bare W(110), one impact of a neutral 5 eV Cl atom, incident along the normal, on a line that passes 0.87 Å from W at the top and 0.84 Å from W 2.1 Å below the top, slab at 0 K, depths below the host's highest atom, negative above it / r²SCAN molecular dynamics (remark: the total energy wasn't well conserved; one trajectory, not a mean) / E_kin,slab(t = 1.3 fs) 0.00 eV / E_kin,slab(t = 11.4 fs) 0.01 eV / E_kin,slab(t = 20.9 fs) 0.03 eV / E_kin,slab(t = 32.9 fs) 0.30 eV / E_kin,slab(t = 34.9 fs) 0.65 eV / E_kin,slab(t = 46.4 fs) 2.48 eV
amorphous SiO2 surface with a free OH density of 1.4 nm⁻², one impact of a neutral 5 eV F atom, incident at 90° to the surface plane, undeflected path 0.34 Å from O and 1.46 Å from Si, respectively 0.6 and 1.2 Å beneath the highest host atom, depth positive below that atom, target temperature 0 K / r²SCAN molecular dynamics (remark: the total energy wasn't well conserved; one trajectory, not a mean; a learned potential made the glass) / E_kin,slab(t = 1.3 fs) 0.00 eV / E_kin,slab(t = 10 fs) 0.01 eV / E_kin,slab(t = 18.7 fs) 0.10 eV / E_kin,slab(t = 24.5 fs) 1.63 eV / E_kin,slab(t = 41.7 fs) 2.42 eV / E_kin,slab(t = 59.7 fs) 2.24 eV
reconstructed β-Si3N4(0001) surface, free of adsorbates, one impact of a neutral 25 eV N atom, incident at 90° to the surface plane, undeflected path 1.78 Å from N and 0.46 Å from Si, respectively 0.8 and 1.9 Å beneath the highest host atom, depth positive below that atom, target temperature 0 K / r²SCAN molecular dynamics (remark: one trajectory, not a mean) / E_kin,slab(t = 22.6 fs) 9.05 eV / E_kin,slab(t = 29 fs) 8.88 eV / E_kin,slab(t = 42.4 fs) 5.79 eV / E_kin,slab(t = 93.9 fs) 8.87 eV / E_kin,slab(t = 162.5 fs) 7.37 eV / E_kin,slab(t = 219.4 fs) 5.90 eV
pristine Si0.5Ge0.5(100) in the p(2×2) asymmetric-dimer configuration, one impact of a neutral 5 eV H atom, along the normal, targeting a point 0.1 Å from the highest Si, on a line 0.10 Å from Si 0.9 Å under the top and 1.97 Å from Ge 3.1 Å under the top, slab at 0 K, depths under the host's highest atom (negative = above) / r²SCAN molecular dynamics (remark: one trajectory, not a mean) / E_kin,slab(t = 0.3 fs) 0.00 eV / E_kin,slab(t = 2.3 fs) 0.00 eV / E_kin,slab(t = 4.2 fs) 0.01 eV / E_kin,slab(t = 6 fs) 0.00 eV / E_kin,slab(t = 6.9 fs) 0.08 eV / E_kin,slab(t = 9.1 fs) 0.59 eV